compound; system; functional; remark; adsorption energy, negative when adsorption is favourable [eV]
(3-aminopropyl)triethoxysilane adsorbed on amorphous SiO2 with 4.1 F per nm²; undissociated, 0.69 molecules/nm²; HSE06-D3//r2SCAN+rVV10; "not checked against measurements; one small patch, and a learned potential made the glass; the surface is metastable, as it has a lower form"; -1.38